DFT results

With DFT (LDA), we obtain for monoclinic TeSe₃O₈ (Pm) (remark: doubtful: it includes the strain energy of another functional's geometry) an energy relative to the composition-weighted average of SeO₂ and TeO₂ in their Pmc21 forms of -0.427 meV/atom.